First-principles data

amorphous Al2O3 surface at a coverage of 7.2 OH per nm², surface Al atom (bonded to 5 O, and to N of the adsorbate; 1.8 Å below the adsorbate-free surface's top heavy atom) beside intact adsorbed W(NtBu)2(NMe2)2, surface concentration Γ = 0.45 nm⁻² by HSE06 ΔSCF on r²SCAN+rVV10 geometries (remark: its lab check passed, but had no case like this; one small patch, and a learned potential made the glass; the surface is metastable, as it has a lower form; at best metastable, as a reacted form is lower) => aluminum 2p3/2 core-electron binding energy shift (ΔCEBE) from the same level in the substrate 0.24 eV